We ran LAK on r²SCAN geometries on an O atom (bonded to 2 Ga and 1 Zn at 1.86 to 1.96 Å) in amorphous InGaZnO4 of low density (5.53 g/cm³) (defect-free, quenched sample 6) (remark: such values missed their lab check; a learned potential made the glass) and found that its C_Q(¹⁷O) is 5.71 MHz.